A defect pair of La on the Zr site and C on the O site in monoclinic zirconia (charge 0, spin 1/2, on the O site with 4 Zr at a mean 2.21 Å, about C1 symmetry, nucleus: Zr with 6 O at 2.03 to 2.22 Å and 1 C at 2.54 Å, 2.54 Å from the atom with the most spin) was studied in PBEsol on HSE06 geometries, where its ⁹¹Zr quadrupole coupling constant CQ equals -31.1 MHz and its spin-up minus spin-down electron count in the atom's Voronoi cell equals 0.060 electrons.